{"compound": "Ni5Ir3", "space_group": "P4/mmm", "method": "r2SCAN", "computed band-gap energy [eV]": 0.00}